Q: What does DFT (PBE) give for In2ScAlN4(010) in Cm (film thickness 8.6 Å)?
A: The surface energy is 1.3 J m-2.

Task: estimate the MACE-MPA-0 (machine-learned potential) result for the (100) surface of Co2GeSi in P21 (13.6 Å film).
Answer: surface energy 1.4 J m-2

Task: estimate the DFT (PBEsol) result for SrAs(10-10) in P-62m (film thickness 7.1 Å).
Answer: surface energy 0.9 J m-2

Task: estimate the PET-MAD-S 1.6 (machine-learned potential) result for B3 AlSb(110) (film thickness 17.6 Å).
Answer: surface energy 0.7 J m-2

Q: What does MACE-MPA-0 (machine-learned potential) give for HgSe(10-10) in P3_221 (film thickness 4.9 Å)?
A: The surface energy is 0.3 J m-2.

Q: What does DFT-LDA give for the (010) surface of ZrTiSi4 in Amm2 (5.4 Å film)?
A: The surface energy is 2.3 J m-2.

Q: What does DFT (PBEsol) give for the (11-20) surface of KInS2 in R-3m (7.9 Å film) (remark: doubtful: it includes the strain energy of another functional's geometry)?
A: The surface energy is 0.3 J m-2.

Task: estimate the r2SCAN meta-GGA result for MgCdSTe(11-20) in R3m (film thickness 4.3 Å) (remark: doubtful: it includes the strain energy of another functional's geometry).
Answer: surface energy 0.3 J m-2

Task: estimate the DFT (PBE) result for WMo(110) in P4/mmm (film thickness 6.7 Å).
Answer: surface energy 3.1 J m-2

Task: estimate the DFT (PBEsol) result for TiNi3Al2(11-20) in P-3m1 (film thickness 6.1 Å).
Answer: surface energy 1.9 J m-2

Q: What does PET-MAD-S 1.6 (machine-learned potential) give for the (001) surface of Rh in Fm-3m (5.7 Å film)?
A: The surface energy is 2.6 J m-2.

Q: What does r2SCAN meta-GGA give for C14 YOs2(10-10) (film thickness 13.6 Å)?
A: The surface energy is 2.2 J m-2.

Task: estimate the DFT (PBEsol) result for the (11-20) surface of ScYAlN3 in P3m1 (6.3 Å film) (remark: doubtful: it includes the strain energy of another functional's geometry).
Answer: surface energy 2.1 J m-2

Q: What does r2SCAN meta-GGA give for the (11-20) surface of ZrTiN2 in R-3m (4.7 Å film)?
A: The surface energy is 2.9 J m-2.

Q: What does revPBE+D3(BJ) give for KHgSb(11-20) in P6_3/mmc (film thickness 7.2 Å) (remark: doubtful: it includes the strain energy of another functional's geometry)?
A: The surface energy is 0.5 J m-2.

Q: What does DFT (PBEsol) give for Ni4GeSi(010) in Pmn2_1 (film thickness 5.0 Å)?
A: The surface energy is 2.1 J m-2.